Computed values

HSEsol run on Pb₃Li₂Cl₈ [#12] finished: net magnetization = 0.00 μB/atom
r2SCAN run on NaWO3 [P-1] finished: net magnetization = 0.00 μB/atom
r2SCAN run on TaZrYN₂ [#129] finished: net magnetization = 0.00 μB/atom
HSEsol run on Zn₁₅Mg₇Tl₂Te₂₄ [#1] finished: net magnetization = 0.00 μB/atom
r2SCAN run on trilithium niobate [#31] finished: net magnetization = 0.00 μB/atom
HSEsol run on AlHg₇Cu₁₆LaSi₇Te₃₂ [#111] finished: net magnetization = 0.00 μB/atom
r2SCAN run on IrCa₁₆ [#229] finished: net magnetization = 0.00 μB/atom
r2SCAN+rVV10 run on Na₂HfB₂O₆ [#148] finished: net magnetization = 0.00 μB/atom
r2SCAN+U run on Ga₆Ni₁₇O₂₆ [#1] finished: net magnetization = 0.12 μB/atom
HSE06 run on barium pyroarsenate [#2] finished: net magnetization = 0.00 μB/atom
r2SCAN run on geikielite (magnesium titanium trioxide) finished: net magnetization = 0.00 μB/atom
HSE06+D3 run on Cu₃LaS₃ [#167] finished: net magnetization = 0.00 μB/atom
r2SCAN run on monostrontium ruthenate [#63] finished: net magnetization = 0.00 μB/atom [experimental value: SrRuO3 (orthorhombic perovskite, Pnma): saturation moment per atom = 0.28 μB]
r2SCAN run on Pt₈V₃Ti [#38] finished: net magnetization = 0.00 μB/atom
r2SCAN run on Pd₃Hf₂₅Ge₁₂ [#162] finished: net magnetization = 0.00 μB/atom
PBEsol run on zirconium silicon telluride [#129] finished: net magnetization = 0.00 μB/atom
r2SCAN+U run on NiZn₂Mg₅O₈ [#123] finished: net magnetization = 0.00 μB/atom
r2SCAN run on Zn2PI [I-42d] finished: net magnetization = 0.00 μB/atom
r2SCAN+rVV10 run on In₁₄Ni₁₂RbCs [#160] finished: net magnetization = 0.00 μB/atom
r2SCAN+rVV10 run on GaBe₂Hg₂CuTe₆ [#5] finished: net magnetization = 0.00 μB/atom
r2SCAN run on Co₁₅Fe₈Ti₈ [#216] finished: net magnetization = 1.36 μB/atom
HSE06 run on Be4B6O13 [I-43m] finished: net magnetization = 0.00 μB/atom
r2SCANh run on Ta₇ThNiLa₇O₃₂ [#1] finished: net magnetization = 0.00 μB/atom
r2SCAN run on CsTa2Se4 [P-6m2] finished: net magnetization = 0.00 μB/atom
r2SCAN+U run on Ni16CoSi7O32 [Cm] finished: net magnetization = 0.00 μB/atom
HSE06+D3 run on ordered Sb₂Se₀.₇₅S₂.₂₅ [#2] finished: net magnetization = 0.00 μB/atom
r2SCAN+rVV10 run on AlGa₂N₃ [#119] finished: net magnetization = 0.00 μB/atom
r2SCAN run on LaYCuPO2 [P63mc] finished: net magnetization = 0.00 μB/atom
r2SCAN run on CdLa₂As₂P₂ [#21] finished: net magnetization = 0.00 μB/atom
rev-vdW-DF2 run on GaSbO₃ [#148] finished: net magnetization = 0.00 μB/atom
r2SCAN run on TcMoTi [#65] finished: net magnetization = 0.00 μB/atom
r2SCAN+rVV10 run on In₂MnCa₂As₂Te₂ [#194] finished: net magnetization = 0.00 μB/atom